Simulation summary

* gas-phase dissociative ionization e⁻ + GaH(OiPr) → GaH⁺ + OiPr + 2 e⁻: r2SCAN-D4//ωB97X-D3(BJ) (remark: not checked against measurements) thermochemical threshold E_th(0 K) 10.83 eV
* NaTl (space group P63/mmc), r2SCAN structure: PBEsol + Boltzmann transport with a constant mean free path (remark: the same calculation in r2SCAN missed its lab check; so anisotropic that a polycrystal's value can lie far from the mean) 1/(e·abs(mean R_H)) at 295 K 0.144 ×10²² cm⁻³, Hall mobility at 295 K divided by the mean free path in nm 11.2 cm2/V·s
* protonolysis reaction BBr3(g) + HCOOH(g) → BBr2OCHO(g) + HBr(g): ωB97X-D3(BJ) entropy change of the reaction at 298 K and 1 bar -4.4 J/(mol K), ΔZPE of reaction -11.1 kJ mol⁻¹
* the reaction OH* → H* + O* on Si-terminated tetragonal MoSi2(112) precovered with 14.5 O per nm², 1.24 nm² cell: RPBE//rev-vdW-DF2 (remark: the surface itself rearranges; the layer rearranges into a lower form than its reference; the layer has a lower arrangement that the search missed; counts from the reactant's rearranged layer; the top may be too high, as its layer is in a higher form than the reactant's; may include a further rebuilding of the surface) E_a from the adsorbed reactant 1.42 eV
* fluorinated monoclinic ZrO2(-111), with 18.0 F per nm², reaction Zr* + 4 F* + 4 Hhfac(g) → Zr vacancy + Zr(hfac)4(g) + 4 HF(g) at a top Zr atom (originally bonded to already come out onto the surface, 6.4 Å from its site, and has 6 F), in a rebuilt form of the surface, 1.33 nm² cell: ωB97M-V//r2SCAN+rVV10 (remark: r2SCAN+rVV10 missed its lab check on which materials etch; the surface has many rebuilt forms, and lower ones may exist; the surface is metastable, as it has a lower form) overall ΔE per removed atom 1.74 eV
* SiMe4 adsorbed on TiN(111), with a full layer of O in the places of the next N, and H on one O in three, adsorbed without dissociation, 1.08/nm²: rev-vdW-DF2 (remark: not checked against measurements; an idealized termination) adsorption energy E_ads (negative = exothermic) -0.46 eV
* gas-phase reaction SnCl3(dmae) → SnCl3 + dmae, dmae: 2-dimethylaminoethoxo: CCSD(T)//PBE0-D3(BJ) (remark: not checked against measurements) BDE_298 384.3 kJ mol⁻¹
* wurtzite GaN with Be on 12.5% of the cation sites and Si on 12.5% of the cation sites, stress-free, one quasi-random Ga36Be6Si6N48 cell: LDA (remark: not checked against measurements) static dielectric constant perpendicular to c at fixed strain 9.93, clamped static relative permittivity along the c axis 11.18
* single O2 molecule in an interstitial position in amorphous 3:1 In-Ga oxide, cavity-adjacent position occupied in the 0 charge state by spin-triplet O2, both O atoms uncoordinated by metal, ε_F at the CBM, chemical potential taken from O2 gas: HSE06 (remark: a learned potential made the glass; not checked against measurements, and a related check on crystals missed; without dispersion; one site in one model) defect formation energy, q = 0 1.33 eV, defect formation energy, q = -1 1.19 eV, defect formation energy, q = -2 0.78 eV
* gaseous AlH3, name: aluminium trihydride: ωB97M-V without VV10//ωB97X-D3(BJ) (remark: not checked against measurements) static electronic polarizability (α_xx + α_yy + α_zz)/3 4.71 Å³
* cubic copper (space group Fm-3m), O atoms randomly occupying interstitial sites, concentration of 2.9 per 100 host sites, no thermal vibrations, isotropic average: LDA + Kubo-Greenwood on PBEsol geometries (remark: not checked against measurements) residual (zero-temperature) resistivity 18.6 μΩ-cm, ρ_res/c (c = defect concentration) 6.4 μΩ cm per % of sites
* 3C-carborundum (space group F-43m), Pt incorporated on the Si sublattice, charge state +2, free-carrier scattering neglected, defect concentration 1 × 10²⁰ cm⁻³, T = 300 K, RTA: PBEsol (partly with r2SCAN force constants) + T-matrix and Boltzmann transport (remark: the same calculation in r2SCAN missed its lab check on dopants that give free carriers; the defect's scattering is probably a little low; from a small supercell, whose images affect the defect strongly) phonon frequency f_50 at 50% of the accumulated κ_ph 6.1 THz, phonon MFP at 50% thermal conductivity accumulation 96 nm